Simulation summary

[r2SCAN+rVV10] single Cu adatom at a close-packed step on Cu(100) with Ti in every other edge site (remark: this method missed its lab check on barriers; the added element's arrangement is assumed): upper-terrace surface diffusion activation energy, hop mechanism = 0.653 eV, activation energy for adatom hopping along the foot of the step = 0.486 eV, interlayer hopping barrier Ea, upper step edge → lower terrace = 0.689 eV, Ehrlich-Schwoebel (ES) barrier, hopping mechanism, as descent saddle minus terrace saddle = 0.035 eV, push-out barrier for step descent, from the upper edge = 0.288 eV, Schwoebel barrier for exchange at the step edge (descent saddle less terrace saddle) = -0.366 eV
[rev-vdW-DF2 on r2SCAN+rVV10 geometries] lone gallium atom on a free-standing one-layer 1T-PtS2 membrane with one missing S atom in the top face (remark: the same calculation in r2SCAN+rVV10 missed its lab check; may not be converged; a lower state that displaces an atom of the sheet isn't counted): binding energy at the global-minimum site with respect to the free atom, positive if bound = 2.70 eV, energy of the most strongly bound site measured from the adatom state on the pristine sheet = -0.92 eV
[PBEsol] α-cristobalite SiO2(101) with 4.9 single silanols per nm², band of the Si-O stretch of OH bonded to Si (mixed with the motion of the slab's own bonds; the lower in wavenumber of 2 such; one mode per cell) at the reacting site after the step O-H* + HfCl4 → O-HfCl3* + HCl, 1.6 nm² cell (remark: the product may have lower forms): mean length of the bonds involved in the stretch = 1.643 Å
[PBEsol] orthorhombic ZrO2 (space group Pbca, antipolar), on a (111) polar-phase template at +1% epitaxial strain, each phase in its own minimum-energy orientation (remark: not checked against measurements): relative energy with respect to the ferroelectric Pca2_1 film = -6.4 meV per formula unit